Hf₄N₄Tl₃Zr₂ (space group #187) by r²SCAN => crystal density 12.30 g/cm^3, energy above the convex hull of competing phases 99 meV/atom, cohesive energy E_c 5.95 eV per atom, electronic DOS g(E_F) 0.60 per eV per atom
C₂NiTm (space group #38) by r²SCAN => bulk modulus B_0 178 GPa
Nb₂Se₄Tl₃ (space group #160) by r2SCAN+rVV10 => formation enthalpy -0.75 eV per atom
Fe₂N₄O₁₃ (space group #15) by r2SCAN+U+rVV10 => largest local moment 3.71 μB, net magnetization 0.00 T, FM stabilisation energy against the most favourable competing order -155 meV per magnetic atom
Ba2HfZrO6 (space group Fm-3m), (211) surface by r²SCAN => specific surface energy 1.47 J m⁻²
C₃Sc₂Y₂ (space group #199) by r2SCAN+rVV10 => magnetization M 0.00 μB per atom
As₂BaCo₈Ge₃Mn₃ (space group #123) by r²SCAN => elastic shear modulus 72 GPa, elastic modulus (E) 180 GPa
HLa₈Pd₈Sn₄ (space group #38) by r²SCAN => computed bandgap energy 0.00 eV